Q: What does r2SCAN give for La2MgPd3Zn4 (space group P-4m2)?
A: The states at the Fermi level per eV per atom of its element (La 5d) is 0.97, the states at the Fermi level per eV per atom of its element (La 4f) is 0.11, the states at the Fermi level per eV per atom of its element (Pd 4d) is 0.14 and the states at the Fermi level per eV per atom of its element (Zn 3d) is 0.007.

Q: What does r²SCAN+rVV10 give for CeHBrCl (space group P63mc)?
A: The volume is 23.2 Å³ per atom.